Calculated properties

gaseous Cu(nacnac)(NCMe), name: (acetonitrile)(N,N'-dimethyl-2,4-pentanediiminato)copper / ωB97M-V//ωB97X-D3(BJ) (remark: the ion is at best metastable) / root-mean-square (RMS) radius of the orbital occupied by the extra electron in the geometry-optimized anion: 1.9 angstrom